DFT results

compound; symmetry; case; theory; remark; result; measured
PbSc₂; P6₃/mmc, hexagonal; (101̄0) facet, 17.8 Å thick; DFT-LDA; -; work function 3.79 eV; -
PdPtSi; F4̄3m, cubic; -; DFT (PBE); -; "lattice constant a 5.734 angstrom; density ρ 11.61 g/cc; mean nearest-neighbour distance 2.483 angstrom; shortest nearest-neighbor distance 2.483 angstrom"; -
Co₃Cu₃S₄Se₂; P3m1, trigonal; Cl_Se (3-fold site), dopant: Cl, 16.7%; rVV10; -; "near-Fermi-level density of states (DOS, window half-width ≈ 0.4 eV) 0.762 states/eV per atom; spin polarisation of the electronic states near the Fermi level -3.85 %; maximum spin magnetic moment on a single atom 0.698 Bohr magnetons"; -
HfSiC₂; P3m1, trigonal; -; HSE06@PBE; -; calculated band gap 1.89 eV; -
FeCoNi; Imm2; -; MEAM (force field); without LO-TO splitting; highest-frequency Γ mode without LO–TO splitting 286 1/cm; -
Fe₃Ge; Pm3̄m, cubic; (111) facet, 10.5 Å thick; DFT-LDA; doubtful: it includes the strain energy of another functional's geometry; specific surface energy 2.08 J/m^2; -
MgSiO₃; R3c, rhombohedral; -; DFT-LDA; -; hole effective mass (harmonic mean over directions) 1.803 m_0; -
In3GaSbP3; R3m; Sn substituting for Ga, 1 in 4; DFT-LDA; -; energy of substitution 1.00 eV; -
Mg2SiGeN4; Pc; -; mBJ; -; electron effective mass 0.35 m_0; -
Ru₂LaAs₂; I4/mmm, tetragonal; neutral La_Ru, 25-atom supercell, elemental reference states; DFT (PBEsol); -; formation energy E_f 2.09 eV; -
rhombohedral Bi₂Se₃; R3̄m, rhombohedral; -; r²SCAN+D3(BJ); -; electron effective mass 0.15 m_0; electron mass 0.16 m_e (density-of-states, from transport, extrapolated to band edge)
Ga₂CdPdSr; P4/nmm, tetragonal; (100) facet, 8.8 Å thick; DFT (PBEsol); -; calculated band gap 0.00 eV; -
InAlN2; P3m1; (11-20) surface, 9.9 Å film; HSE06@PBE; -; IP 6.08 eV; -
In₃Sc₂YN₆; C2/m, monoclinic; (100) facet, 13.9 Å thick; r2SCAN meta-GGA; -; calculated lowest direct band-gap energy E_dir 2.182 eV; -
Co₃RuSi₄; R3, rhombohedral; Al_Si (next to 6 Co, 1 Ru and 6 Si), dopant: Al, 25%; LAK; -; "near-Fermi-level density of states (DOS, window half-width ≈ 0.4 eV) 0.198 states/eV per atom; spin polarisation of the electronic states near the Fermi level 3.95 %; total magnetic moment per cell 2.059 Bohr magnetons; maximum spin magnetic moment on a single atom 0.828 Bohr magnetons"; -
WMoS4; Pmmn; sheet, 1 layer; DFT-LDA; -; IP 6.05 eV; -
CuLiH₂; I4̄2d, tetragonal; (110) facet, 7.5 Å thick; DFT (PBE); -; IP 4.22 eV; -
HfNiSi; F-43m; (110) surface, 6.1 Å film; PET-OMat-S (machine-learned potential); -; specific surface energy 2.20 J/m^2; -
ZnNiSe₂; R3̄m, rhombohedral; (112̄0) facet, 7.2 Å thick; DFT (PBE); -; "mean nearest-neighbour distance 2.425 angstrom; slab thickness d between the centres of the outermost atoms 5.438 angstrom; shortest nearest-neighbor distance 2.349 angstrom"; -
ZrHfGe₄Si₂O₁₆; C2/m, monoclinic; -; r2SCAN meta-GGA; doubtful: it includes the strain energy of another functional's geometry; HfGe₂SiO₈–ZrGe₂SiO₈ mixing energy (P2/m endmembers as reference) 0.273 meV/atom; -
Sb2Sn2O7; Fd-3m; -; BLYP; doubtful: it includes the strain energy of another functional's geometry; formation energy -1.25 eV/atom; -
antifluorite Ir₂P; -; (111) facet, 12.9 Å thick; r2SCAN meta-GGA; -; near-Fermi-level density of states (DOS, window half-width ≈ 0.2 eV) 0.379 states/eV per atom; -
ordered Hf₀.₇₅Zr₀.₂₅O₂; I4̄2m, tetragonal; -; r2SCAN meta-GGA; -; "lattice constant a 5.051 angstrom; unit cell dimension c 10.38 angstrom"; -
Li₄GeO₄; Cmcm, orthorhombic; neutral v_O (site 2 of 2), 36-atom supercell, elemental reference states; DFT (PBE); doubtful: it includes the strain energy of another functional's geometry; formation energy E_f 4.31 eV; -